First-principles data

1. (110) Ta5RhPt4 surface [P4/mmm], 7.9 Å film: hybrid DFT (HSE06) work function 4.6 eV
2. (10-10) SrAu2In surface [P63/mmc], 4.1 Å film: r2SCAN+SOC work function 3.3 eV
3. YGaGe [P3m1], (11-20) surface, 10.3 Å film: r2SCAN+D3(BJ)-ATM (remark: doubtful: the cell's symmetry or starting geometry may have kept it from a lower structure) work function 4.1 eV
4. Sc3Sb2S [P-3m1], (11-20) surface, 3.9 Å film: DFT (PBEsol) work function 3.9 eV
5. CaPdCuZn [R3m], (11-20) surface, 6.4 Å film: DFT (PBEsol) work function 4.0 eV
6. Hf4ZrSTe9, neutral tellurium-site vacancy (site 4 of 9) in a sheet, 30-atom cell: GAM (remark: doubtful) work function 4.4 eV
7. Hf2Se3 [C2/c], (010) surface, 22.3 Å film: DFT-LDA work function 4.2 eV
8. Y4RuNi3 [P4/mmm], (110) surface, 7.1 Å film: DFT (r2SCAN) work function 3.5 eV
9. (100) Ni2InSn2 surface [Pmmn], 8.8 Å film: hybrid DFT (HSE06) work function 4.4 eV
10. CuBi, substitutional germanium impurity at the bismuth site (11-fold site) in a sheet, 1 in 16: DFT (r2SCAN) (remark: doubtful) work function 3.9 eV
11. (001) Hf2TaNbGe2 surface [Immm], 14.7 Å film: DFT (PBEsol) work function 3.3 eV
12. TiAg, slab model of the (101) surface, about 14 Å thick, with Cd for the outermost Ag: DFT (PBEsol) work function 4.2 eV
13. (111) Sc6In2N surface [Fm-3m], 15.4 Å film: DFT (PBEsol) work function 3.9 eV
14. (111) L12 AgCu3 surface [Pm-3m], 4.3 Å film: hybrid DFT (HSE06) (remark: doubtful) work function 4.7 eV
15. (110) Pb6S5 surface [C2/m], 17.6 Å film: DFT (PBEsol) work function 3.2 eV
16. (100) CoTi2Ge2 surface [P4/mbm], 9.1 Å film: SOGGA work function 3.9 eV